First-principles data

1. InPd3Ti (001) (#123): r2SCAN (remark: on (001), O next to In, H to Pd) r2SCAN activation energy for H2O dissociation from the gas phase 1.00 eV, energy barrier for H2O dissociation from the molecularly adsorbed state (r²SCAN) 1.36 eV, r2SCAN transition-state energy for H2O dissociation 1.003 eV, adsorption energy ΔE_ads of H2O dissociated into neighboring fragments, calculated with r2SCAN 0.00 eV
2. Bi2Al4O9 (Pbam): G0W0 from r2SCAN (with r2SCAN's spin-orbit coupling added) calculated smallest direct gap from G0W0 with spin-orbit coupling 4.69 eV, calculated G₀W₀+SOC gap difference E_g(direct) − E_g(fundamental) 0.00 eV